DFT results

* [VOCl2(OH)(H2O)2](aq), distorted octahedral, singlet: B3LYP-D4/C-PCM with no outer waters bond length from V to Cl 2.312 Å, bond length from V to oxo 1.565 Å, bond length from V to hydroxide 1.767 Å, shortest bond length from V to water 2.154 Å, longest bond length from V to water 2.357 Å